Relaxed structures from a DFT study of Ir on Sc's site in ScAl7N8 (Cm)

They can include metastable forms and reference structures, such as a clean host or a free molecule. Learned potentials proposed many of the starting structures, and made any amorphous part.

A periodic cell (Al28IrN32Sc3), relaxed in r2SCAN with forces of up to 0.12 eV/Å left:
64
Lattice="-5.0116 6.3218 5.4805 5.0116 6.3218 -5.4805 -5.0257 6.3218 -5.484" pbc="T T T"
Al 0.052 11.091 -8.178
N -0.633 9.509 -7.432
Al -2.512 9.493 -7.321
Al -2.44 12.643 -7.288
N -0.524 12.643 -7.251
Al -2.511 15.794 -7.321
N 1.968 6.321 -5.476
Al -4.97 9.412 -5.46
Sc -0.004 9.448 -5.491
N 2.086 9.446 -5.463
N -3.032 9.475 -5.465
Sc -5.03 12.643 -5.458
N -2.955 12.644 -5.465
N -3.032 15.812 -5.466
Al -4.97 15.874 -5.46
N -3.048 6.321 -5.439
Al 0.013 6.321 -5.449
N -0.628 7.791 -4.486
N -5.533 7.875 -4.458
Al -2.521 7.885 -4.511
Al 2.593 7.877 -4.526
N -5.596 10.923 -4.506
Al -2.466 11.067 -4.538
N -0.574 11.123 -4.51
Al -2.466 14.22 -4.538
N -5.596 14.363 -4.506
N -5.533 17.411 -4.458
Al 0.06 11.028 -2.757
N -3.063 4.729 -2.682
Al 0.028 4.769 -2.729
N 1.942 4.765 -2.724
Al -4.959 7.874 -2.698
N -3.063 7.915 -2.682
Al 0.028 7.874 -2.729
N 1.943 7.879 -2.724
Al -5.009 11.025 -2.742
N -3.099 11.036 -2.729
N -3.099 14.25 -2.729
Al -5.009 14.263 -2.742
N -0.706 12.643 -2.154
N -5.644 9.456 -1.952
N -0.608 6.322 -1.913
Al -2.598 12.643 -1.87
Al -2.431 3.154 -1.812
N -0.519 3.167 -1.825
Al -2.488 6.322 -1.817
Al -2.43 9.488 -1.811
N -0.518 9.476 -1.825
Al -7.516 12.643 -1.803
N -5.567 12.644 -1.822
Ir -0.098 12.644 -0.336
N -3.009 6.321 0.039
Sc -5.016 9.517 -0.011
N -2.925 9.518 0.018
Al -4.972 6.322 0.055
Al -2.448 4.707 0.945
Al -2.448 7.935 0.945
N -5.585 7.842 0.971
Al -7.533 11.079 0.97
Al -2.419 11.087 0.955
N -5.64 11.173 0.995
Al -4.951 7.937 2.724
N -3.059 4.743 2.752
N -3.058 7.9 2.753

A periodic cell (Al28IrN32Sc3, atomic moments summing to 1.6 μB), relaxed in r2SCAN with forces of up to 0.24 eV/Å left:
64
Lattice="-5.0116 6.3218 5.4805 5.0116 6.3218 -5.4805 -5.0257 6.3218 -5.484" pbc="T T T"
Al 0.043 11.062 -8.196
N -0.629 9.491 -7.417
Al -2.51 9.489 -7.327
Al -2.446 12.643 -7.307
N -0.53 12.643 -7.288
N -3.054 6.321 -5.481
Al 0.043 6.321 -5.46
N 2.032 6.321 -5.469
Al -4.968 9.475 -5.474
N -3.026 9.489 -5.471
Sc -0.017 9.474 -5.478
N 2.063 9.473 -5.48
Sc -5.023 12.644 -5.483
N -2.949 12.643 -5.481
Al -4.968 15.812 -5.475
N -3.025 15.798 -5.471
N -0.616 7.791 -4.505
Al -2.51 7.888 -4.537
Al 2.576 7.923 -4.53
N -5.578 8.033 -4.46
N -5.6 10.964 -4.503
Al -2.464 11.078 -4.535
N -0.581 11.147 -4.487
Al -2.464 14.209 -4.535
N -5.6 14.323 -4.503
N -5.578 17.252 -4.458
N -3.071 4.728 -2.714
Al 0.019 4.767 -2.742
N 1.932 4.759 -2.731
Al -4.969 7.903 -2.717
N -3.071 7.915 -2.715
Al 0.019 7.876 -2.743
N 1.933 7.884 -2.731
Al -5 11.038 -2.738
N -3.088 11.049 -2.725
Al 0.052 11.061 -2.724
Al -5 14.248 -2.738
N -3.089 14.238 -2.725
N -0.625 12.644 -2.024
N -0.623 6.322 -1.934
N -5.641 9.473 -1.937
Al -2.512 12.644 -1.864
Al -2.438 3.157 -1.824
N -0.523 3.171 -1.831
Al -2.502 6.322 -1.837
Al -7.522 9.475 -1.847
Al -2.438 9.486 -1.824
N -0.524 9.472 -1.831
Al -7.491 12.643 -1.829
N -5.559 12.643 -1.816
Ir -0.098 12.64 -0.052
Al -4.981 6.322 0.043
N -3.026 6.322 0.02
Sc -5.029 9.491 0.002
N -2.949 9.492 0
Al -2.455 4.721 0.939
Al -2.455 7.922 0.94
Al -7.521 11.077 0.944
N -5.593 7.818 0.994
Al -2.437 11.042 0.951
N -5.627 11.173 0.976
N -3.06 4.746 2.752
Al -4.959 7.905 2.755
N -3.06 7.897 2.752

A periodic cell (Al28IrN32Sc3, charge +2), relaxed in r2SCAN with forces of up to 0.14 eV/Å left:
64
Lattice="-5.0116 6.3218 5.4805 5.0116 6.3218 -5.4805 -5.0257 6.3218 -5.484" pbc="T T T"
Al 0.059 11.071 -8.17
N -0.634 9.514 -7.446
Al -2.513 9.497 -7.331
Al -2.461 12.644 -7.3
N -0.532 12.644 -7.295
Al -2.512 15.791 -7.331
N -3.12 6.323 -5.47
Al 0.026 6.322 -5.459
N 2.018 6.323 -5.463
Ir 4.884 6.322 -5.48
Al -4.943 9.516 -5.495
N -3.021 9.489 -5.469
Sc -0.045 9.493 -5.482
N 2.043 9.473 -5.474
N -2.97 12.644 -5.479
Al -4.942 15.772 -5.494
N -3.021 15.799 -5.469
N -0.621 7.795 -4.508
N -5.581 7.941 -4.531
Al -2.5 7.91 -4.519
Al 2.496 7.926 -4.529
N -5.608 10.933 -4.493
Al -2.477 11.091 -4.528
N -0.592 11.171 -4.452
Al -2.477 14.197 -4.527
N -5.608 14.355 -4.494
N -5.582 17.347 -4.531
N -3.073 4.729 -2.713
Al 0.014 4.772 -2.738
N 1.931 4.759 -2.733
Al -4.952 7.895 -2.689
N -3.073 7.916 -2.713
Al 0.015 7.872 -2.738
N 1.931 7.885 -2.732
Al -4.999 11.034 -2.733
Al 0.067 11.031 -2.73
N -3.086 11.055 -2.715
N -3.085 14.232 -2.715
Al -4.999 14.254 -2.733
N -5.645 9.452 -1.965
N -0.621 6.322 -1.925
N -0.603 12.645 -1.86
Al -2.445 3.156 -1.815
N -0.524 3.165 -1.819
Al -2.497 6.322 -1.827
Al -2.444 9.489 -1.814
N -0.523 9.479 -1.819
Al -7.486 12.644 -1.85
N -5.568 12.644 -1.812
Al -2.568 12.643 -1.847
Al -4.975 6.322 0.048
N -3.024 6.322 0.027
Sc -0.018 6.322 0.016
Sc -5.056 9.474 -0.001
N -2.969 9.493 0.007
Al -2.467 4.72 0.943
Al -2.466 7.924 0.943
N -5.603 7.795 1.028
Al -2.516 11.041 0.951
Al -7.511 11.057 0.961
N -5.633 11.171 0.972
N -3.066 4.748 2.764
Al -4.945 7.936 2.75
N -3.065 7.897 2.764

A periodic cell (Al28IrN32Sc3, charge +4, atomic moments summing to 1.6 μB), relaxed in r2SCAN:
64
Lattice="-5.0116 6.3218 5.4805 5.0116 6.3218 -5.4805 -5.0257 6.3218 -5.484" pbc="T T T"
Al 0.065 11.079 -8.14
N -0.626 9.518 -7.459
Al -2.503 9.499 -7.341
Al -2.461 12.644 -7.295
N -0.532 12.643 -7.288
N -3.149 6.321 -5.479
Al 0.014 6.322 -5.468
N 1.977 6.321 -5.467
Ir 4.975 6.321 -5.476
Al -4.931 9.542 -5.527
N -3.018 9.488 -5.477
Sc -0.039 9.495 -5.494
N 2.059 9.462 -5.475
N -2.979 12.643 -5.481
Al -4.93 15.745 -5.527
N -3.018 15.798 -5.477
N -5.555 7.882 -4.577
N -5.555 17.404 -4.576
N -0.62 7.797 -4.516
Al 2.444 7.905 -4.54
Al -2.472 7.963 -4.494
N -5.599 10.915 -4.493
Al -2.472 11.101 -4.531
N -0.585 11.173 -4.451
Al -2.471 14.185 -4.532
N -5.599 14.371 -4.493
N -3.075 4.73 -2.721
Al 0.027 4.78 -2.743
N 1.947 4.761 -2.74
Al -4.948 7.885 -2.66
N -3.076 7.914 -2.72
Al 0.026 7.863 -2.743
N 1.946 7.883 -2.74
Al -4.983 11.027 -2.739
Al 0.081 10.993 -2.748
N -3.062 11.059 -2.714
N -3.062 14.227 -2.714
Al -4.982 14.26 -2.74
N -5.637 9.447 -1.979
N -0.612 6.321 -1.932
Al -7.514 9.466 -1.861
Al -7.449 12.643 -1.918
Al -2.437 3.153 -1.817
N -0.519 3.173 -1.83
Al -2.486 6.322 -1.83
Al -2.437 9.49 -1.817
N -0.519 9.47 -1.83
N -5.555 12.644 -1.826
Al -2.613 12.643 -1.83
N -0.564 12.643 -1.789
N -3.005 6.322 0.024
Sc -0.03 6.321 0.014
Sc -5.051 9.47 -0.012
N -2.952 9.503 0.006
Al -4.958 6.321 0.052
Al -2.459 4.715 0.933
Al -2.459 7.928 0.934
Al -2.567 11.06 0.941
N -5.596 7.791 1.029
Al -7.483 11.002 0.986
N -5.63 11.168 0.965
Al -4.931 7.972 2.732
N -3.059 4.748 2.76
N -3.059 7.895 2.761

A periodic cell (Al28IrN32Sc3, charge -2), relaxed in r2SCAN with forces of up to 0.52 eV/Å left:
64
Lattice="-5.0116 6.3218 5.4805 5.0116 6.3218 -5.4805 -5.0257 6.3218 -5.484" pbc="T T T"
Al -0.001 11.068 -8.242
N -0.639 9.488 -7.416
Al -2.513 9.502 -7.335
Al -2.443 12.646 -7.288
N -0.535 12.635 -7.254
Al -2.528 15.797 -7.305
N 1.89 6.313 -5.455
Al -4.969 9.333 -5.517
N 2.078 9.436 -5.469
N -3.018 9.504 -5.468
Sc -0.001 9.465 -5.492
Sc -5.032 12.605 -5.473
N -2.952 12.646 -5.46
N -3.044 15.807 -5.45
Al -0.042 6.334 -5.448
N -2.925 6.371 -5.374
Al -5.004 15.865 -5.444
N -0.609 7.829 -4.469
Al -2.501 7.92 -4.498
Al 2.596 7.855 -4.539
N -5.61 10.901 -4.522
Al -2.47 11.074 -4.52
N -0.578 11.122 -4.499
Al -2.464 14.213 -4.509
N -5.601 14.304 -4.527
N -5.616 17.282 -4.47
N -5.542 7.92 -4.42
N -3.106 4.73 -2.692
Al 0.014 4.787 -2.746
N 1.926 4.781 -2.722
Al -4.975 7.884 -2.692
N -3.078 7.922 -2.675
Al 0.023 7.885 -2.723
N 1.936 7.881 -2.715
Al -5.057 11.012 -2.745
N -3.159 11.018 -2.732
Al 0.024 11.04 -2.712
Al -5.048 14.239 -2.746
N -3.137 14.239 -2.718
N -0.838 12.571 -2.188
N -0.564 3.239 -1.861
N -0.633 6.334 -1.925
N -5.668 9.453 -1.914
Al -2.456 3.159 -1.824
Al -2.515 6.316 -1.827
Al -2.456 9.493 -1.811
N -0.539 9.464 -1.819
N -5.606 12.633 -1.827
Al -2.633 12.617 -1.83
Al -7.598 12.685 -1.769
N -3.027 6.307 0.031
Sc -5.038 9.504 0.032
N -2.963 9.499 -0.004
Al -4.989 6.323 0.07
Al -2.455 4.693 0.946
Al -2.455 7.932 0.924
Al -2.412 11.079 0.93
N -5.587 7.831 1.011
Al -7.556 11.1 0.97
N -5.659 11.179 0.996
N -3.03 7.938 2.704
N -3.075 4.737 2.757
Al -4.96 7.883 2.872
Ir -4.92 6.625 4.974

A periodic cell (Al28IrN32Sc3, charge -2, atomic moments summing to 1.6 μB), relaxed in r2SCAN with forces of up to 0.20 eV/Å left:
64
Lattice="-5.0116 6.3218 5.4805 5.0116 6.3218 -5.4805 -5.0257 6.3218 -5.484" pbc="T T T"
Al 0.035 11.099 -8.285
N -0.619 9.504 -7.462
Al -2.495 9.488 -7.345
Al -2.443 12.641 -7.296
N -0.532 12.642 -7.254
Al -0.055 6.305 -5.465
N 1.883 6.314 -5.462
Al -4.948 9.445 -5.479
N -2.983 9.523 -5.48
Sc -0.093 9.475 -5.488
N 1.985 9.483 -5.503
Sc -5.015 12.649 -5.484
N -2.941 12.637 -5.464
Al -4.974 15.832 -5.468
N -3.024 15.755 -5.459
Ir -4.949 6.758 -5.239
Al -2.608 7.81 -4.585
N -5.568 17.305 -4.552
N -0.644 7.796 -4.492
Al 2.456 7.901 -4.543
N -5.587 10.985 -4.508
Al -2.452 11.081 -4.511
N -0.574 11.148 -4.453
Al -2.443 14.189 -4.508
N -5.593 14.324 -4.505
N -5.798 8.267 -4.303
N -3.073 4.727 -2.729
Al 0.037 4.755 -2.738
N 1.954 4.762 -2.736
Al -4.963 7.898 -2.702
N -3.057 7.922 -2.685
Al -0.007 7.873 -2.743
N 1.898 7.869 -2.698
Al -4.984 11.034 -2.732
N -3.075 11.042 -2.71
Al 0.051 11.067 -2.681
Al -4.974 14.245 -2.744
N -3.063 14.224 -2.706
N -0.627 6.306 -1.934
N -5.622 9.492 -1.872
Al -7.461 12.612 -1.852
N -5.538 12.646 -1.862
N -0.606 12.575 -1.886
Al -2.452 3.163 -1.819
N -0.533 3.185 -1.827
Al -2.504 6.313 -1.842
Al -7.508 9.461 -1.836
Al -2.424 9.481 -1.812
N -0.516 9.458 -1.822
Al -2.466 12.628 -1.784
N -7.825 12.532 -0.068
N -3.017 6.315 0.024
N -2.928 9.487 0.012
Al -4.973 6.309 0.071
Sc -4.997 9.458 0.055
Al -2.452 4.691 0.929
Al -7.496 11.042 0.929
Al -2.404 11.093 0.911
Al -2.448 7.919 0.951
N -5.602 11.127 1.002
N -5.576 7.783 1.058
N -3.052 4.716 2.734
N -3.054 7.883 2.758
Al -4.967 7.831 2.881

A periodic cell (Al28IrN32Sc3, charge -4), relaxed in r2SCAN with forces of up to 0.37 eV/Å left:
64
Lattice="-5.0116 6.3218 5.4805 5.0116 6.3218 -5.4805 -5.0257 6.3218 -5.484" pbc="T T T"
Al 0.012 11.087 -8.283
Al -2.492 9.5 -7.361
N -0.623 9.51 -7.433
Al -2.438 12.648 -7.298
N -0.526 12.638 -7.26
Al -0.274 6.312 -5.461
N 1.759 6.319 -5.459
Al -4.945 9.262 -5.51
N -2.965 9.537 -5.484
Sc -0.065 9.519 -5.461
N 2.003 9.46 -5.522
N -2.939 12.649 -5.47
N -3.01 15.774 -5.472
Al -4.977 15.934 -5.479
Al -2.556 7.861 -4.586
Al 2.483 7.856 -4.573
N -5.581 10.898 -4.579
N -5.576 14.342 -4.578
N -0.598 7.882 -4.45
Al -2.439 11.098 -4.504
Al -2.442 14.199 -4.506
N -5.656 17.311 -4.487
N -5.745 7.987 -4.443
N -0.557 11.186 -4.407
Al -5.01 7.873 -2.796
Al -5.055 11.014 -2.788
N -3.159 11.028 -2.752
Al -5.051 14.264 -2.784
N -3.16 14.269 -2.753
N -3.086 4.722 -2.727
Al 0.043 4.74 -2.718
N 1.942 4.782 -2.719
N -3.092 7.924 -2.727
Al 0.015 7.911 -2.724
N 1.911 7.872 -2.701
Al 0.076 11.197 -2.525
N -0.924 12.657 -1.965
Al -2.514 6.324 -1.876
N -0.633 6.323 -1.947
Al -7.515 9.472 -1.866
N -5.644 9.455 -1.934
Al -2.448 9.507 -1.855
N -5.57 12.643 -1.944
Al -2.46 3.142 -1.836
N -0.554 3.184 -1.831
N -0.537 9.491 -1.822
Al -7.599 12.641 -1.841
Al -2.702 12.649 -1.8
Ir -9.53 12.806 -0.377
N -3.005 6.318 -0.011
Sc 0.007 6.296 -0.006
Sc -5.008 9.438 0.012
N -2.95 9.507 -0.047
N -7.418 12.572 0.036
Al -4.968 6.323 0.084
Al -2.433 4.669 0.884
Al -2.423 7.956 0.876
Al -2.46 11.121 0.891
Al -7.472 11.027 0.951
N -5.563 11.054 1.038
N -5.568 7.797 1.061
N -2.996 7.962 2.639
N -3.012 4.688 2.658
Al -4.924 7.806 2.965

A periodic cell (Al28IrN32Sc3, charge -3, atomic moments summing to 0.7 μB), relaxed in r2SCAN with forces of up to 0.17 eV/Å left:
64
Lattice="-5.0116 6.3218 5.4805 5.0116 6.3218 -5.4805 -5.0257 6.3218 -5.484" pbc="T T T"
Al 0.012 11.079 -8.289
Al -2.495 9.507 -7.361
N -0.623 9.494 -7.447
N -0.529 12.639 -7.276
Al -2.445 12.654 -7.305
Al -2.525 15.803 -7.34
Ir -4.474 6.574 -5.628
N 1.783 6.311 -5.472
Al -4.941 9.279 -5.505
Sc -0.085 9.512 -5.478
N 1.983 9.475 -5.504
N -2.961 9.559 -5.488
N -2.956 12.66 -5.477
N -3.027 15.778 -5.472
Al -4.997 15.891 -5.465
Al -2.545 7.881 -4.593
Al 2.447 7.86 -4.578
N -5.601 10.889 -4.557
N -5.587 14.32 -4.559
N -0.606 7.861 -4.465
N -5.771 7.95 -4.498
Al -2.456 11.111 -4.521
Al -2.452 14.205 -4.515
N -5.651 17.296 -4.499
N -0.58 11.191 -4.439
Al -5.019 7.867 -2.82
Al -5.022 11.015 -2.785
Al -5.012 14.253 -2.779
N -3.083 4.72 -2.723
Al 0.04 4.739 -2.724
N 1.939 4.783 -2.725
N -3.095 7.931 -2.728
Al 0.006 7.902 -2.729
N 1.902 7.883 -2.711
N -3.12 11.046 -2.742
N -3.117 14.253 -2.736
Al 0.016 11.146 -2.629
N -5.66 9.456 -1.962
Al -2.52 6.326 -1.872
N -0.637 6.32 -1.949
N -5.557 12.637 -1.943
N -0.782 12.648 -1.9
Al -7.522 12.671 -1.864
Al -2.459 3.152 -1.82
N -0.549 3.178 -1.825
Al -2.453 9.499 -1.847
N -0.539 9.493 -1.826
Al -2.604 12.648 -1.789
N -3.014 6.318 -0.004
Sc -0.01 6.283 -0.007
Sc -5.017 9.437 -0.008
N -2.956 9.498 -0.038
N -7.449 12.547 -0.007
Al -5.233 12.624 0.008
Al -4.974 6.331 0.062
Al -2.46 4.683 0.912
Al -2.438 7.947 0.89
Al -2.457 11.11 0.895
Al -7.469 11.017 0.957
N -5.562 11.057 1.025
N -5.579 7.8 1.052
N -3.075 4.741 2.713
N -3.025 7.942 2.668
Al -4.943 7.834 2.918

A periodic cell (Al28IrN32Sc3, charge -1, atomic moments summing to 2.4 μB), relaxed in r2SCAN with forces of up to 0.14 eV/Å left:
64
Lattice="-5.0116 6.3218 5.4805 5.0116 6.3218 -5.4805 -5.0257 6.3218 -5.484" pbc="T T T"
Al 0.014 11.069 -8.238
N -0.638 9.492 -7.429
Al -2.518 9.485 -7.328
Al -2.447 12.644 -7.302
N -0.532 12.643 -7.286
N -2.691 6.322 -5.476
Al -0.042 6.321 -5.456
N 1.896 6.321 -5.468
Al -4.993 9.43 -5.464
N -3.032 9.484 -5.465
Sc -0.015 9.493 -5.486
N 2.054 9.478 -5.483
N -2.962 12.643 -5.477
N -3.032 15.803 -5.464
Al -4.992 15.857 -5.463
Al 2.534 7.88 -4.555
N -0.571 7.837 -4.476
Al -2.462 7.9 -4.531
N -5.644 7.987 -4.486
N -5.607 10.951 -4.51
Al -2.473 11.079 -4.53
N -0.59 11.158 -4.479
Al -2.473 14.207 -4.53
N -5.607 14.335 -4.51
N -5.645 17.3 -4.486
Al -4.997 7.895 -2.758
N -3.084 4.725 -2.725
Al 0.033 4.754 -2.724
N 1.935 4.759 -2.717
N -3.084 7.918 -2.725
Al 0.033 7.889 -2.724
N 1.935 7.884 -2.717
Al -4.996 11.034 -2.749
N -3.094 11.042 -2.727
Al 0.021 11.092 -2.694
N -3.094 14.245 -2.727
Al -4.996 14.253 -2.748
N -0.698 12.643 -1.971
N -0.632 6.321 -1.936
N -5.65 9.473 -1.949
N -5.535 12.643 -1.863
Al -2.446 3.157 -1.823
N -0.531 3.163 -1.822
Al -2.515 6.322 -1.849
Al -7.529 9.48 -1.847
Al -2.446 9.486 -1.823
N -0.531 9.479 -1.822
Al -7.458 12.643 -1.843
Al -2.551 12.643 -1.814
Ir -9.785 12.643 -0.076
Al -4.985 6.321 0.042
N -3.027 6.322 0.014
Sc -0.014 6.321 0.005
Sc -5.027 9.471 -0.005
N -2.958 9.486 -0.003
Al -2.462 4.715 0.94
Al -2.462 7.928 0.94
Al -7.473 11.065 0.949
Al -2.478 11.084 0.925
N -5.601 7.807 1.002
N -5.583 11.128 1.005
N -3.075 4.751 2.749
N -3.075 7.892 2.749
Al -4.99 7.872 2.786

A periodic cell (Al28IrN32Sc3, charge +1, atomic moments summing to 0.8 μB), relaxed in r2SCAN with forces of up to 0.24 eV/Å left:
64
Lattice="-5.0116 6.3218 5.4805 5.0116 6.3218 -5.4805 -5.0257 6.3218 -5.484" pbc="T T T"
Al 0.048 11.077 -8.166
N -0.635 9.505 -7.427
Al -2.517 9.493 -7.324
Al -2.459 12.644 -7.292
N -0.539 12.644 -7.268
Al -2.517 15.795 -7.324
Al 0.033 6.322 -5.456
N 2.028 6.322 -5.473
Al -4.966 9.466 -5.468
N -3.033 9.479 -5.466
Sc -0.026 9.47 -5.481
N 2.061 9.462 -5.469
Sc -5.04 12.644 -5.461
N -2.968 12.644 -5.47
Al -4.966 15.823 -5.468
N -3.033 15.81 -5.466
N -0.626 7.79 -4.498
N -5.574 7.93 -4.46
Al -2.516 7.887 -4.526
Al 2.543 7.912 -4.515
N -5.605 10.933 -4.496
Al -2.477 11.076 -4.534
N -0.59 11.147 -4.484
Al -2.477 14.212 -4.534
N -5.605 14.356 -4.496
N -5.574 17.358 -4.46
Al 0.062 11.039 -2.75
N -3.072 4.732 -2.703
Al 0.01 4.769 -2.73
N 1.923 4.761 -2.721
Al -4.964 7.889 -2.686
N -3.072 7.913 -2.704
Al 0.01 7.876 -2.73
N 1.923 7.883 -2.721
Al -5.004 11.032 -2.732
N -3.092 11.047 -2.722
N -3.092 14.241 -2.722
Al -5.004 14.256 -2.732
N -0.621 12.644 -2.01
N -0.621 6.322 -1.914
N -5.647 9.461 -1.946
Al -2.549 12.644 -1.872
Al -2.442 3.155 -1.816
N -0.525 3.157 -1.818
Al -2.499 6.322 -1.822
Al -2.442 9.489 -1.816
N -0.525 9.487 -1.818
Al -7.491 12.644 -1.837
N -5.564 12.644 -1.814
Ir -0.153 12.644 -0.11
N -3.022 6.322 0.033
Sc -5.039 9.496 -0.001
N -2.951 9.504 0.012
N -8.125 12.644 -0.009
Al -4.98 6.322 0.052
Al -2.46 4.715 0.944
Al -2.46 7.93 0.944
N -5.602 7.819 0.996
Al -7.528 11.079 0.955
Al -2.469 11.054 0.966
N -5.638 11.176 0.982
Al -4.95 7.927 2.73
N -3.063 4.747 2.757
N -3.063 7.898 2.757

A periodic cell (Al28IrN32Sc3, charge +3, atomic moments summing to 0.8 μB), relaxed in r2SCAN with forces of up to 0.14 eV/Å left:
64
Lattice="-5.0116 6.3218 5.4805 5.0116 6.3218 -5.4805 -5.0257 6.3218 -5.484" pbc="T T T"
Al 0.062 11.07 -8.148
N -0.624 9.514 -7.448
Al -2.502 9.494 -7.337
Al -2.456 12.644 -7.295
N -0.528 12.644 -7.296
N -3.132 6.322 -5.479
Al 0.021 6.323 -5.465
N 1.998 6.321 -5.458
Al -4.93 9.537 -5.519
N -3.013 9.49 -5.472
Sc -0.038 9.497 -5.482
N 2.059 9.466 -5.474
N -2.967 12.643 -5.479
Al -4.929 15.75 -5.519
N -3.012 15.798 -5.472
Ir 4.938 6.323 -5.439
N -5.557 7.922 -4.57
N -5.558 17.364 -4.571
N -0.617 7.797 -4.512
Al -2.48 7.937 -4.503
Al 2.463 7.914 -4.533
N -5.598 10.925 -4.496
Al -2.469 11.097 -4.522
Al -2.469 14.189 -4.523
N -5.598 14.362 -4.495
N -0.584 11.176 -4.447
N -3.075 4.729 -2.718
Al 0.026 4.776 -2.742
N 1.946 4.759 -2.733
Al -4.95 7.895 -2.667
N -3.075 7.915 -2.718
Al 0.025 7.867 -2.742
N 1.946 7.885 -2.734
Al -4.985 11.033 -2.737
Al 0.082 11.022 -2.731
N -3.072 11.059 -2.71
N -3.072 14.229 -2.712
Al -4.985 14.254 -2.736
N -5.636 9.452 -1.967
N -0.612 6.322 -1.929
Al -7.514 9.472 -1.856
Al -7.466 12.643 -1.88
Al -2.436 3.151 -1.819
N -0.516 3.17 -1.829
Al -2.487 6.322 -1.829
Al -2.436 9.492 -1.818
N -0.516 9.473 -1.829
N -5.558 12.643 -1.818
Al -2.572 12.644 -1.833
N -0.592 12.643 -1.809
N -3.012 6.322 0.022
Sc -0.015 6.322 0.017
Sc -5.05 9.468 -0.001
N -2.953 9.499 0.007
Al -4.961 6.321 0.052
Al -2.456 4.719 0.938
Al -2.456 7.925 0.939
Al -2.547 11.05 0.949
N -5.595 7.789 1.034
Al -7.491 11.03 0.977
N -5.628 11.17 0.968
Al -4.93 7.943 2.749
N -3.055 4.749 2.76
N -3.055 7.895 2.761

A periodic cell (Al28IrN32Sc3, charge -2, atomic moments summing to 1.6 μB), relaxed in r2SCAN with forces of up to 0.12 eV/Å left:
64
Lattice="-5.0116 6.3218 5.4805 5.0116 6.3218 -5.4805 -5.0257 6.3218 -5.484" pbc="T T T"
Al 0.014 11.069 -8.262
N -0.631 9.481 -7.426
Al -2.51 9.47 -7.319
Al -2.441 12.625 -7.283
N -0.524 12.623 -7.26
Al -2.509 15.778 -7.32
Ir -4.449 6.3 -5.46
N 1.817 6.301 -5.45
N -3.015 9.482 -5.451
Sc -0.023 9.49 -5.468
N 2.041 9.451 -5.47
Sc -5.038 12.622 -5.456
N -2.96 12.622 -5.456
N -3.015 15.764 -5.451
Al -0.166 6.301 -5.447
Al -4.988 9.356 -5.445
Al -4.988 15.891 -5.444
Al 2.512 7.834 -4.551
N -5.681 7.913 -4.496
Al -2.472 7.886 -4.516
N -5.597 10.908 -4.512
Al -2.462 11.065 -4.504
Al -2.462 14.18 -4.505
N -5.597 14.338 -4.513
N -5.683 17.333 -4.495
N -0.564 7.856 -4.437
N -0.58 11.152 -4.435
Al -4.996 7.855 -2.781
N -3.075 4.696 -2.691
Al 0.037 4.721 -2.695
N 1.934 4.745 -2.693
N -3.074 7.906 -2.693
Al 0.038 7.881 -2.696
N 1.934 7.86 -2.694
Al -4.984 11.005 -2.748
N -3.086 11.023 -2.709
Al -4.985 14.243 -2.749
N -3.086 14.224 -2.711
Al 0.023 11.104 -2.628
N -0.625 6.301 -1.915
N -5.642 9.444 -1.946
Al -7.448 12.624 -1.876
N -5.518 12.624 -1.915
Al -2.44 3.128 -1.8
N -0.527 3.133 -1.794
Al -2.509 6.301 -1.832
Al -2.44 9.473 -1.801
N -0.526 9.469 -1.795
Al -2.547 12.624 -1.762
N -0.699 12.623 -1.849
N -3.012 6.301 0.035
Sc -5.036 9.435 0.013
N -2.971 9.472 0.009
N -7.439 12.623 -0.025
Al -4.973 6.301 0.069
Al -2.453 4.676 0.946
Al -2.454 7.926 0.945
Al -2.502 11.089 0.929
N -5.591 7.772 1.046
Al -7.484 11.038 0.966
N -5.577 11.07 1.045
N -3.067 4.721 2.743
N -3.066 7.883 2.743
Al -4.987 7.82 2.852

A periodic cell (Al28IrN32Sc3, charge -2), relaxed in r2SCAN with forces of up to 0.24 eV/Å left:
64
Lattice="-5.0116 6.3218 5.4805 5.0116 6.3218 -5.4805 -5.0257 6.3218 -5.484" pbc="T T T"
Al 0.05 11.115 -8.262
N -0.629 9.497 -7.446
Al -2.512 9.468 -7.323
Al -2.449 12.625 -7.273
Al -2.511 15.78 -7.321
N -0.536 12.623 -7.237
Al -4.995 9.337 -5.451
N 2.046 9.425 -5.456
Sc -0.028 9.463 -5.486
N -3.03 9.456 -5.447
Sc -5.04 12.622 -5.438
N -2.965 12.622 -5.445
N -3.031 15.791 -5.445
Al -4.995 15.909 -5.45
Ir -4.409 6.298 -5.18
N -5.696 7.849 -4.495
Al 2.488 7.813 -4.541
Al -2.498 7.853 -4.468
N -5.597 10.881 -4.52
Al -2.46 11.051 -4.51
N -0.575 11.127 -4.474
Al -2.459 14.194 -4.51
N -5.597 14.364 -4.52
N -5.697 17.397 -4.493
N -0.597 7.831 -4.438
Al -4.961 7.809 -2.783
Al -4.969 10.989 -2.759
Al -4.969 14.257 -2.759
Al 0.023 4.724 -2.692
N 1.919 4.749 -2.687
Al 0.022 7.879 -2.693
N 1.918 7.857 -2.688
N -3.076 11.019 -2.713
Al 0.021 11.11 -2.669
N -3.076 14.229 -2.714
N -3.045 4.675 -2.626
N -3.044 7.928 -2.625
N -5.639 9.426 -1.966
Al -7.428 12.623 -1.956
N -5.507 12.623 -1.955
N -0.62 6.302 -1.894
N -0.672 12.624 -1.941
Al -2.423 3.108 -1.782
N -0.514 3.118 -1.799
Al -2.502 6.302 -1.8
Al -2.422 9.495 -1.783
N -0.514 9.486 -1.798
Al -2.5 12.624 -1.783
N -7.5 12.624 -0.144
Sc -5.039 9.461 -0.006
N -2.965 9.498 0.024
Al -5.193 12.622 0.005
N -3.205 12.623 0.01
Al -4.975 6.301 0.067
N -3.007 6.301 0.057
Al -2.455 4.66 0.94
Al -2.455 7.942 0.94
Al -2.524 11.11 0.94
N -5.586 7.797 1.007
Al -7.509 11.072 1.012
N -5.608 11.092 1.043
N -3.069 4.714 2.729
N -3.068 7.887 2.729
Al -4.989 7.816 2.812
